Calculated properties

When Ti(CH$_3$)Cl$_3$(ads) → TiCl$_3$(ads) + CH$_3$(ads) on Al$_3$Ti(110) (Al termination, Al precoverage 17.1 nm⁻²) (1.4 nm² surface supercell) is calculated with RPBE//rev-vdW-DF2 (remark: the path may rise further; only an estimate, as no saddle converged), the E$_{TS}$ − E(gas-phase reactant) is 0.50 eV.

When the reaction Pt(CH3)2(cod)(g) + 25/4 O2(g) → Pt(s) + 10 CO(g) + 13/2 H2(g) + 5/2 H2O(g) (cod: 1,5-cyclooctadiene) is calculated with CCSD(T) with measured sublimation enthalpies, the ΔH_298K for the reaction is -19.26 eV.

When the reaction Si-O + HCl → Si-Cl + H-O of one molecule with one Si-O bond in borophosphosilicate glass with three B and two P to 14 Si (modelled as Si28B6P4O75) (at one 1.61 Å bond picked for a low transition state, with the attacked Si bonded to 4 O, and the leaving O to 2 Si at an angle of 140° to the bond, with the molecule beside it, before it reacts) is calculated with r2SCAN+rVV10 (remark: the glass is a bond-switching model), the net charge on the attacked Si by Bader partitioning is 3.28 e, the Bader charge of the leaving oxygen is -1.62 e, the net atomic charge of the molecule's Cl from Bader analysis is -0.39 e and the atoms-in-molecules (AIM) net charge of the transferred hydrogen is 0.38 e.

When GaAlAs2 (P-4m2) with Si on 3.12% of the Al sites (3.4×10²⁰ cm⁻³) (ordered alloy, periodic array of neutral dopants, at the undoped r2SCAN lattice) is calculated with r2SCAN meta-GGA (remark: not checked against measurements), the (E$_F$ − E$_{CBM}$)_SOC − (E$_F$ − E$_{CBM}$)_noSOC for the rigid-band pristine host with the same number of electrons is -0.001 eV.

When a surface O atom (bonded to H and 2 Zn; accepting an H bond from O; 0.2 Å above the adsorbate-free surface's top heavy atom) beside intact adsorbed SiHCl3 on hydroxylated wurtzite ZnO(0001), with 5.6 bridging OH per nm² (coverage 0.92 per nm²) is calculated with HSE06 ΔSCF on r2SCAN+rVV10 geometries (remark: its lab check passed, but had no case like this; the slab has an unscreened polarization field; the slab's own field lowers the top's lines by roughly 0.2 eV against the substrate's; at best metastable, as a reacted form is lower; a bond of the surface opens), the binding energy E$_b$ of the oxygen 1s level with respect to the vacuum level of the surface without adsorbates (calibrated to one measured line) is 534.68 eV and the XPS chemical shift of O 1s from the substrate component is 1.57 eV.

When polar orthorhombic (Pca21) ZrO2 with Al on 6.25% of the cation sites and H on 3.12% of the anion sites (stress-free, one quasi-random Zr30Al2O62H2 cell, single domain, axis 1 the long one and 3 along the polarization as counted from fluorite) is calculated with r2SCAN meta-GGA (remark: not checked against measurements), the e33 is -1.79 C/m2, the e31 is -1.85 C/m2, the e32 is -1.82 C/m2, the e15 is -0.29 C/m2 and the e24 is 0.77 C/m2.

When SF$_6$ on an isolated monolayer of WS$_2$ (adsorbed as the whole molecule, 0.72 per square nanometre) is calculated with r2SCAN+rVV10 (remark: not checked against measurements), the energy of adsorption, negative when adsorption is favorable is -0.22 eV.

When an Os atom occupying a Ti lattice site in rutile (titanium dioxide) (total magnetization (μB): 3 for q = +1, 2 for q = 0) is calculated with DD-r2SCAN + one-dimensional multiphonon theory with HSE06 coupling (remark: the carrier changes its orbital on the way; depends on the cell's size; from an extrapolated curve; other routes probably dominate; such values missed their lab check badly, and real capture can be far faster), the direct nonradiative multiphonon electron capture cross section at T = 300 K, initial charge state +1 is 3.7e-15 cm².

When a suspended (111)-oriented film, 1.4 nm in thickness, of nickel (Fm$\bar{3}$m, No. 225) (7-atomic-layer film with current flowing along [1$\bar{2}$1] at 300 K) is calculated with GGA-PBEsol (remark: not checked against measurements), the ballistic conductance per unit width is 27.9 G₀/nm, the Sharvin conductance per unit cross section G$_{Sh}$/A is 1.54 ×10¹⁵ S/m², the conductance per unit cross section relative to bulk in the ballistic limit is 0.815, the σ/σ$_{bulk}$ in the constant relaxation time approximation with τ = τ$_{bulk}$ is 0.825 and the majority-spin ballistic conductance fraction G$_{maj}$/(G$_{maj}$ + G$_{min}$) is 32 %.

When interstitial H in amorphous In-Nb oxide (In:Nb = 5:1) (mean over 3 sites with 2 In + 1 Nb around the hydroxyl's O) is calculated with HSE06 hybrid DFT (remark: a learned potential made the glass; not checked against measurements), the minimum one-hop energy barrier, proton to another O atom, q = +1 is 0.46 eV.

When an Os atom occupying a Ga lattice site in β-gallium oxide (C2/m, No. 12) (charge +1, spin 1, on the Ga site with 6 O at a mean 2.00 Å, about Cs symmetry, nucleus: Ga with 6 O at 1.92 to 2.09 Å, 3.11 Å from the atom with the most spin, mean of 2 alike) is calculated with HSE06 hybrid DFT, the nuclear quadrupole coupling constant (NQCC) of gallium-69 is 10.5 MHz, the EFG asymmetry (V$_{xx}$ − V$_{yy}$)/V$_{zz}$ is 0.46, the net spin within the atom's Voronoi cell is -0.002 electrons, the local s-channel spin population (PAW-sphere projection) is -0.001 electrons and the atomic p spin population ρ$_p$ (PAW sphere) is -0.001 electrons.

When an O atom (bonded to 1 In and 2 Ga at 1.92 to 2.04 Å) in amorphous In-Ga-Zn oxide (In:Ga:Zn = 1:4:1) (defect-free, quenched sample 6) is calculated with LAK on r2SCAN geometries (remark: such values missed their lab check; a learned potential made the glass), the C_Q(¹⁷O) is 3.90 MHz.

We ran HISS on an O vacancy near the interface of amorphous ZrO2 on amorphous SiO2 (5.6 Å into the amorphous SiO2 from interface 2, at a site bonded to 2 Si) (remark: one site in one model; includes a wider rearrangement of the stack; not converged with the cell's size; the same calculation in HSE06 missed its lab check) and found that its +2/0 CTL referenced to the VBM of amorphous ZrO$_2$ is 3.16 eV.

We ran LAK on r2SCAN geometries on an In atom (bonded to 5 O; 3.97 Å from the defect) at an O vacancy holding one H (charge -1; as H on metal; the missing O was bonded to 1 In, 2 Ga and 1 Zn; nearest metals Ga at 1.6 Å, Ga at 1.6 Å, Zn at 2.1 Å, In at 2.1 Å and In at 3.7 Å) in amorphous phase of In-Ga-Zn-O with 2:1:1 cation stoichiometry (remark: such values missed their lab check, which had only other elements; a learned potential made the glass; it may ionize in a larger cell; metals trap two of the electrons, and in HSE06 such forms are almost never as stable as charge +1) and found that its ¹¹⁵In nuclear quadrupole coupling constant (C_Q) is 199 MHz.

We ran HSE06 hybrid DFT on a Si atom (bonded to 3 C at 1.88 to 1.89 Å; 0.0 Å from the defect's centre; 0.3 Å into the 4H-SiC from the interface) at a Si dangling bond (backed by three C) (charge 0; spin moment 1 μB; 0.3 Å into the 4H-SiC from the interface) in a stack of SiO2 on 4H-SiC(1-100) (remark: one small model of the interface) and found that its q$_{IAO}$(Si) in the ground state is 0.78 e.

We ran LAK on r2SCAN geometries on an In atom (bonded to 6 O at 2.11 to 2.26 Å) in amorphous phase of In-Ga-Zn-O with 10:1:1 cation stoichiometry (sample 5, generated by quenching, no defect introduced) (remark: such values missed their lab check, which had only other elements; a learned potential made the glass) and found that its ¹¹⁵In nuclear quadrupole coupling constant (C_Q) is -151 MHz.

We ran r2SCAN with half a core hole on the mean spectrum of 8 random O atoms in amorphous phase of In-Ga-Zn-O with 1:1:2 cation stoichiometry (melt-quench model no. 8, without defects, 1 eV smearing, energy calibration from the experimental ZnO peak position) (remark: not checked against measurements; a learned potential made the glass) and found that its X-ray absorption cross-section σ at O K-edge peak 1 of 2 is 0.85 Mb and its O K-edge XANES peak height (absolute cross section, 2nd of 2 peaks) is 0.98 Mb.

When migration of S atoms along the symmetric Σ7 [$\bar{1}$11] tilt grain boundary on the (321) plane in fcc Ir is calculated with GGA-PBEsol (remark: the same calculation in r2SCAN missed its lab check), the S_Ir–V_Ir pair migration barrier along [$\bar{1}$11] is 1.81 eV, the S_Ir–V_Ir pair migration barrier along [1$\bar{4}$5] is 2.10 eV, the sulfur interstitial or interstitialcy migration barrier in the [$\bar{1}$11] direction is 1.32 eV and the sulfur interstitial or interstitialcy migration barrier in the [1$\bar{4}$5] direction is 1.88 eV.

When a shorted capacitor of wurtzite Al0.67Sc0.33N (0001) on Mo(110) and under Ru(0001) (8 cation planes thick, ordered alloy with zigzag chains of the rarer cation, bcc Mo and hcp Ru strained to fit the film, abrupt single-domain model, polarized away from the top interface, planes counted from the interface that the polarization points away from) is calculated with r2SCAN+rVV10 (remark: not checked against measurements), the Fermi-level density of states of cation layer 7 is 0.011 per eV per cation and the Fermi-level density of states of cation layer 8 is 0.052 per eV per cation.

When the reaction Al(EtCp)* → Al* + (EtCp)* on Al/Ru-terminated RuAl(110) is calculated with r2SCAN+rVV10//rev-vdW-DF2 (remark: this method puts whole depositions too far uphill; the slab's lower magnetic state isn't used), the ΔE$_{rxn}$ (species adsorbed separately) is -0.30 eV.

We ran PBEsol on r2SCAN geometries on Zn diffusing by the vacancy mechanism in tungsten carbide (P$\bar{6}$m2, No. 187) (replacing tungsten, with a tungsten-site vacancy as its partner) (remark: not checked against measurements) and found that its vacancy–solute binding energy, positive for attraction is 0.59 eV.

We ran rev-vdW-DF2 on the band of the torsion of CH3 bonded to C (mixed with the Hf-N stretch of N bonded to two C and Hf; one mode per cell) at the reacting site after the step (O)2Hf(NEtMe)2* + H2O → (O)2Hf(NEtMe)(OH)* + HNEtMe (earlier: Hf(NEtMe)4 binds at O-H and loses NEtMe as HNEtMe, then the grafted group loses NEtMe as HNEtMe to another O-H) on a-SiO$_2$ with 4.1 surface OH sites per nm² (1.5 nm² supercell) (remark: such values missed their lab check in r2SCAN+rVV10; one small patch, and a learned potential made the glass; the product may have lower forms) and found that its harm. freq. is 293 1/cm.

When the reactant complex of the gas-phase abstraction Pt(acac)2 + CH3 → Pt(CH3C(O)CHC(CH2)O)(acac) + CH4 (doublet; acac: acetylacetonate) is calculated with ωB97M-V//ωB97X-D3(BJ) (remark: not checked against measurements), the H − H(separated reactants) at 298 K is -5.4 kJ/mol.

When the band of the antisymmetric C-H stretch of CH3 bonded to N (the highest in wavenumber of 3 such; 5 modes per cell) at the reacting site after the step N-H* + Hf(NMe2)4 → N-Hf(NMe2)3* + HNMe2 on (10$\bar{1}$0) face of beta-Si$_3$N$_4$ carrying 4.5 NH$_2$ sites and 4.5 NH sites per nm² (1.3 nm² supercell) is calculated with r2SCAN+rVV10 (remark: such values missed their lab check in r2SCAN+rVV10; the product may have lower forms), the harmonic vibrational frequency of the band's lowest mode is 3036 1/cm, the upper end of the band's harmonic frequency range is 3067 1/cm, the harmonic vibrational frequency for an electric field normal to the surface is 3042 1/cm and the infrared absorption wavenumber (harmonic approx., in-plane field) is 3051 1/cm.

When a suspended (100)-oriented film, 1.1 nm in thickness, of purple plague (Fm$\bar{3}$m, No. 225) (7 atomic layers thick, Al-terminated top and bottom, current in the [011] direction at 300 K) is calculated with RPBE on rescaled r2SCAN geometries (remark: not checked against measurements), the width-normalized ballistic conductance at ΔE$_F$ = -0.2 eV is 11.5 G₀/nm, the width-normalized ballistic conductance at ΔE$_F$ = -0.1 eV is 11.1 G₀/nm, the width-normalized ballistic conductance at ΔE$_F$ = +0.1 eV is 10.5 G₀/nm and the width-normalized ballistic conductance at ΔE$_F$ = +0.2 eV is 10.3 G₀/nm.

When a single W adatom on Ag(111) under 3% of biaxial compression is calculated with r2SCAN+rVV10, the d$_{min}$(adatom–Ag) at the saddle point of the lowest-energy hopping path is 2.72 Å, the vertical distance above the clean surface's outermost atom at the saddle of the minimum-barrier hop is 2.17 Å, the Bader charge at the transition state of the lowest-barrier hop is 0.25 e and the adatom spin moment magnitude (Hirshfeld) at the lowest-barrier hopping saddle point is 4.40 μ_B.

When one Pd atom adsorbed on bare NiSi(010) (Pnma, b < a and b < c) is calculated with rev-vdW-DF2 (remark: the same calculation in r2SCAN+rVV10 missed its lab check on barriers; probably depends on the cell's size; the thin slab distorts; the surface is metastable, as it has a lower form), the surface migration energy by the hopping mechanism, easiest direction is 0.499 eV.

When the S-Ca pair ($\mathrm{S_{O}}$–$\mathrm{Ca_{Hf}}$) in monoclinic hafnium oxide (P2$_1$/c, No. 14) (charge +1, spin 1/2, on the O site with 3 Hf at a mean 2.08 Å, about C1 symmetry, nucleus: Hf with 6 O at 2.02 to 2.20 Å and 1 S at 2.50 Å, 2.5 Å from the atom with the most spin) is calculated with r2SCAN on HSE06 geometries (remark: this charge is never the stable one; the isotropic part lacks core polarization), the A$_{iso}$(¹⁷⁷Hf) is -11.9 MHz and the ¹⁷⁷Hf dipolar HFC A$_{dip}$ (A∥ = A$_{iso}$ + 2A_dip) is 0.70 MHz.

We ran RPBE//rev-vdW-DF2 on the reaction NH3* → NH2* + H* on Ru(0001) precovered with 3.1 Me-amd per nm² (1.59 nm² cell, Me-amd: N,N'-dimethylacetamidinate) (remark: the reactant is unbound in this method, so this means little) and found that its activation energy (E$_a$) relative to the adsorbed reactant state is 1.08 eV.

We ran rev-vdW-DF2 on the dissociation step *CHCHCHCC → *C$_2$H$_2$ + *CHCC on the (100) facet of HfN terminated by both Hf and N (remark: this method missed its lab check) and found that its activation energy (E$_a$) relative to the adsorbed reactant state is 1.20 eV.

We ran r2SCAN+rVV10 on the band of the symmetric C-H stretch of CH3 bonded to Si (one mode per cell) at the reacting site after the step SiH3CH3(g) → SiH2CH3* + H* (at the two atoms of one dimer (bare Si and bare Si)) on clean Si$_{0.25}$Ge$_{0.75}$(001)(2×1) (2.5 nm² supercell) (remark: the product may have lower forms) and found that its average bond length for the stretching mode is 1.094 Å and its bond-parallel Cartesian force constant k$_∥$ between the two bonded atoms is 30.2 eV/Å².

We ran RPBE//r2SCAN+rVV10 on the reaction CH3* → CH3(g) (desorption of a radical) at a surface N atom on otherwise H-terminated InN(000$\bar{1}$) (θ_H = 0.75 ML, neighbouring N site occupied by H, cell area 1.30 nm²) (remark: not checked against measurements) and found that its desorption energy (E$_{des}$) is 3.21 eV.